{"formula": "W2CaBa3O6F8", "sg": "P1, #1", "xc": "r2SCAN", "volume [Å3/atom]": 15.0}
{"formula": "Ba3N2", "sg": "C2/m, #12", "xc": "r2SCAN", "average distance from the Ba site to the atoms in its nearest-neighbour shell [Å]": 2.884}
{"formula": "OsCdBr6", "sg": "R-3, #148", "xc": "LAK", "reflectance (589 nm) [%]": 14.17, "refractive index at 589 nm": 2.155, "extinction coefficient κ (λ = 589 nm)": 0.298, "refractive index at 193 nm": 1.623, "extinction coefficient κ (λ = 193 nm)": 1.014}
{"formula": "C6H6In2Cl2Se4", "sg": "P-1, #2", "case": "at 1 GPa", "xc": "HSE06+D3", "density [g/cc]": 3.364, "mean NN distance [Å]": 1.475, "average distance from the Cl site to the atoms in its nearest-neighbour shell [Å]": 1.729}
{"formula": "YGeTaO6", "sg": "P312, #149", "case": "-1% biaxial strain in the (0001) plane", "xc": "mBJ", "remark": "doubtful", "CBM effective mass [m₀]": 1.01}
{"formula": "GaMgB4", "sg": "Immm, #71", "xc": "MACE-MPA-0 (machine-learned potential)", "remark": "without LO-TO splitting", "highest optical phonon frequency at Γ [1/cm]": 699}
{"formula": "Ni4Pd5", "sg": "Immm, #71", "case": "spins ferromagnetic", "xc": "PBEsol", "average DOS within approximately ±0.4 eV of the Fermi level [states/eV per atom]": 1.477, "spin polarisation near the Fermi level [%]": -55.59, "largest single-site spin moment (m_max) [μB]": 0.799}
{"formula": "Rb3KCu2As2", "sg": "Pm", "case": "on the lattice of Rb3KCu2P2", "xc": "HSE06", "theoretical E_gap [eV]": 1.90}